First-principles data

| Compound | Space group | System | Theory | Energy relative to the unstrained cell [meV/atom] | Mean in-plane stress, positive in tension [GPa] |
|---|---|---|---|---|---|
| Mg₃CdO₄ | Pm-3m | (110) in-plane biaxial strain of +2% | rev-vdW-DF2 | 7.655 | 5.803 |